Simulation summary

Crystal, Space group, Case, Theory, Remark, Result
LaAuIn2, "I4/mmm, No. 139", -, r2SCAN meta-GGA, -, Au-site V_zz -2.88 ×10²¹ V/m²; EFG asymmetry (Au) 0.00
Ba2Sr2Bi2S, "I4/mmm, No. 139", n-type conduction, HSE06 with spin–orbit coupling, -, highest power factor normalised by the relaxation time at 300 K 2.5 ×10¹⁰ W/(m K² s); highest power factor normalised by the relaxation time at 600 K 8.0 ×10¹⁰ W/(m K² s); highest power factor normalised by the relaxation time at 900 K 17 ×10¹⁰ W/(m K² s)
Y2IrSi, "P21/m, No. 11", Mössbauer signal from 193Ir nuclei, r2SCAN meta-GGA, -, iridium quadrupole splitting Δ 5.17 mm/s; Ir-site V_zz 31.0 ×10²¹ V/m²; EFG asymmetry (Ir) 0.71
AgZnInTe3, "Cm, No. 8", -, GW (G₀W₀@r²SCAN), -, theoretical E_g^dir 1.21 eV; theoretical band gap with SOC 1.09 eV; theoretical lowest direct energy gap with spin–orbit effects 1.09 eV
Ba3Si4, P42/mnm, electrons, HSE06 with spin–orbit coupling, -, "(PF/τ)_max (600 K, abs(S) ≥ 100 μV/K) 25 ×10¹⁰ W/(m K² s)"
CrFePt2, I-4m2, -, r²SCAN with spin–orbit coupling, -, local orbital moment on Fe for spin quantisation along the c axis 0.077 μB
V3Ru2Rh, P4/mmm, -, r2SCAN meta-GGA, -, magnon stiffness 1140 meV Å²; exchange stiffness parameter 20 pJ/m
CrNi2Ir, "I-4m2, No. 119", -, r2SCAN meta-GGA, -, magnitude of the Ir quadrupole coupling constant 14.4 MHz; highest Ir NQR frequency 7.30 MHz
PrBiO2Cl2, P4mm, -, r2SCAN meta-GGA, 4f levels left out, theoretical band gap with SOC 2.63 eV; theoretical lowest direct energy gap with spin–orbit effects 2.83 eV
Ca2B2O5, "P212121, No. 19", n-type conduction, r²SCAN with spin–orbit coupling, -, highest power factor normalised by the relaxation time at 300 K 3.2 ×10¹⁰ W/(m K² s); highest power factor normalised by the relaxation time at 600 K 8.6 ×10¹⁰ W/(m K² s); highest power factor normalised by the relaxation time at 900 K 15 ×10¹⁰ W/(m K² s)
KPuGeS3, "P21/m, No. 11", -, r²SCAN+rVV10 shifted to the HSE06 gap, -, photon energy at which the direct absorption coefficient reaches 10 μm⁻¹ 2.81 eV
PdCoO2 (01-12) (R-3m)/InSb (100) (F-43m) stack, -, -, r²SCAN+rVV10, this method failed a lab check: work of separation, work of separation 1.18 J/m^2
CuBC4N4, "P-43m, No. 215", -, GW (G₀W₀@r²SCAN), -, theoretical E_g^dir 5.72 eV; quasiparticle weight at the valence band maximum 0.65; renormalisation factor Z at the conduction-band minimum 0.77; theoretical band gap with SOC 5.54 eV; theoretical lowest direct energy gap with spin–orbit effects 5.64 eV
LaMnNiGe2, "I-4m2, No. 119", -, r2SCAN meta-GGA, -, magnon stiffness 425 meV Å²; exchange stiffness parameter 7.6 pJ/m
CuS (0001) (P63/mmc)/Ge2Sb2Te5 (0001) (P-3m1) stack, -, -, r²SCAN+rVV10, this method failed a lab check: work of separation, work of separation 0.40 J/m^2
Y3Ir2AuZn3, P-62m, -, r2SCAN meta-GGA, -, Au-site V_zz 12.5 ×10²¹ V/m²; EFG asymmetry (Au) 0.00; magnitude of the Au quadrupole coupling constant 165 MHz; highest Au NQR frequency 82.5 MHz
Mn2ZnGa, "P4/mmm, No. 123", -, r²SCAN with spin–orbit coupling, -, local orbital moment on Mn for spin quantisation along the c axis 0.010 μB; orbital moment of Mn for a-axis magnetisation 0.010 μB
Al11O15N, "P1, No. 1", "S_N center, growth conditions giving the lowest defect formation energy", r²SCAN with HSE06 band edges, further charges may be stable, E_form (E_F at midgap) 1.79 eV
corundum (Al2O3), -, Cl_O-Hf_Al, HSE06 hybrid DFT, the host may rearrange around Cl_O–Hf_Al(-2), total magnetic moment in charge state -2 0 μB
SrIrAl2, "R-3m, No. 166", Mössbauer signal from 193Ir nuclei, r2SCAN meta-GGA, -, iridium quadrupole splitting Δ 1.83 mm/s; Ir-site V_zz 11.9 ×10²¹ V/m²; EFG asymmetry (Ir) 0.00
cubic SnO2, "Pa-3, No. 205", "vanadium atom occupying a Sn lattice site, growth conditions giving the lowest defect formation energy", r²SCAN with HSE06 band edges, further charges may be stable, E_form (E_F at midgap) 0.38 eV
Hf3Zr3CrBi2, "P-62m, No. 189", -, r²SCAN with spin–orbit coupling, -, local orbital moment on Cr for spin quantisation along the c axis -0.036 μB; orbital moment of Zr for a-axis magnetisation -0.006 μB
Ba2NiRuO6, "R-3m, No. 166", -, HSE06 hybrid DFT, -, size of the largest magnetic moment inside any nickel atomic sphere 1.71 μB; size of the largest magnetic moment inside any ruthenium atomic sphere 1.26 μB; size of the largest magnetic moment inside any oxygen atomic sphere 0.16 μB
Na3CeI6, C2, -, HSE06 hybrid DFT, -, size of the largest magnetic moment inside any cerium atomic sphere 1.01 μB
GaPO3S, "P1, No. 1", T = 300 K, r2SCAN meta-GGA, -, "a-axis lattice thermal conductivity 7.6 W/mK; κ_L,b 8.8 W/mK; κ_L,c 10 W/mK"
Na2Li2B2O5, "Cmcm, No. 63", T = 300 K, r2SCAN meta-GGA, -, median group speed of heat-carrying modes in the direction of poorest heat conduction 2.0 km/s; median phonon scattering time for heat-carrying modes in the direction of poorest heat conduction 0.89 ps
Bi3(TeO6)(BO3), P63, Co on Te's site, r²SCAN with HSE06 band edges, further charges may be stable, (3+/2+) charge transition level above the VBM 0.23 eV
CrRe2O8, C2/m, -, r²SCAN+U+rVV10 shifted to the HSE06 gap, -, α at 589 nm (direct transitions only) 17 per μm
ZnSe, R3m, -, r²SCAN with spin–orbit coupling, -, "undoped a-axis Seebeck coefficient at 900 K -717 uV/K; c-axis Seebeck coefficient α_c (undoped, T = 900 K) -821 uV/K"
PtCu2Zn5, I4/mmm, -, r2SCAN meta-GGA, -, Pt-site V_zz -0.96 ×10²¹ V/m²; EFG asymmetry (Pt) 0.00
Zr3AlC2 MAX phase, -, -, HSE06 with spin–orbit coupling, -, S_undoped(300 K) 4 uV/K; S_undoped(600 K) 9 uV/K; S_undoped(900 K) 13 uV/K
W3Te2Se4, "P-6m2, No. 187", p-type conduction, HSE06 with spin–orbit coupling, -, "(PF/τ)_max (600 K, abs(S) ≥ 100 μV/K) 4.4 ×10¹⁰ W/(m K² s)"